DFT results

Calculations on Lu3GaZr2F20 (space group P1) with r2SCAN meta-GGA yield a static dielectric constant of 7.9.
Calculations on LiAlO2 (space group P63mc) with r2SCAN meta-GGA yield a formation energy of -2.91 eV/atom. As measured, LiAlO2 (phase not stated) has a formation enthalpy of -1190 kJ/mol (298 K).
Calculations on RbScTe2 (space group R-3m) with r²SCAN's bands fitted to HSE06's (with spin-orbit coupling) yield a band gap of the bands used, in HSE06 with spin-orbit coupling of 1.27 eV.
Calculations on CaPdIn4 (space group Cmcm, orthorhombic) with r2SCAN meta-GGA yield a net magnetic moment of 0.00 μB/atom.
With r²SCAN, with polar phonons by Feynman's polaron, we obtain for CaCrO4 (space group I41/amd, tetragonal) a mass of the electrons' large polaron of 2.838 mₑ.
With r2SCAN meta-GGA, we obtain for HgTeO3 (space group Pnma, orthorhombic) a calculated band gap of 2.89 eV.
With r²SCAN+rVV10, we obtain for CdAlSbSe (space group Pmn21) a net magnetic moment of 0.00 μB/atom.
Calculations on K2NiF4-type Rb2ZnF4 with r2SCAN meta-GGA (remark: without LO-TO splitting) yield a highest zone-center phonon frequency of 371 cm-1.